Calculated properties

rev-vdW-DF2 predicts that the reaction W(CH3)2* → W(CH3)* + CH3* on Si-terminated tetragonal WSi2(112) (remark: this method missed its lab check; no saddle, as the path falls straight to the products; the top lies below the separated reactants or products) has an energy of the highest point on the proposed path relative to the adsorbed reactant of -0.07 eV.

RPBE//rev-vdW-DF2 gives the elementary step SiH<sub>2</sub>F<sub>2</sub>* + * → SiHF<sub>2</sub>* + H* on Mo<sub>3</sub>Si(110) with Si termination (remark: no saddle was found on the path; the top lies below the separated reactants or products) an energy of the highest point on the proposed path relative to the adsorbed reactant of 0.22 eV and an apparent barrier along the proposed path, referenced to the gas-phase reactant of -0.65 eV.